A calcium atom occupying an aluminum lattice site adjacent to a magnesium atom occupying an aluminum lattice site in aluminum nitride (charge -1, spin 1/2, about Cs symmetry, nucleus: Ca with 5 N at 2.18 to 2.89 Å, part of the defect, 2.19 Å from the atom with the most spin) was studied in HSE06, where its eQV_zz/h for ⁴³Ca equals -3.13 MHz, its asymmetry parameter of the electric-field-gradient (EFG) tensor equals 0.64, its local spin population from Voronoi analysis equals 0.049 electrons, its spin-up minus spin-down s occupation in the atom's PAW sphere equals 0.006 electrons, its p-orbital spin population in the atom's PAW sphere equals 0.014 electrons and its d-orbital spin population in the atom's PAW sphere equals 0.033 electrons.